| Compound | Space group | observed | Theory | Enthalpy of formation [eV/atom] |
|---|---|---|---|---|
| Fe2NaAs2 | I4/mmm | - | PBEsol | -0.26 |
| potassium peroxodisulfate | P-1 | formation enthalpy -1918 kJ/mol, or -1.657 eV/atom (triclinic) | HSE06 | -1.50 |